First-principles data

AlHF adsorbed on Mo(110) / RPBE//rev-vdW-DF2 (remark: the same calculation in rev-vdW-DF2 missed its lab check; some starts fell apart, so it may be short-lived) / formation energy from bulk Al and gaseous HF: -2.50 eV
CCHCHCC/Rh(211) adsorption system / RPBE//rev-vdW-DF2 (remark: the same calculation in rev-vdW-DF2 missed its lab check) / E_f (vs. CH4(g), H2(g)): 6.84 eV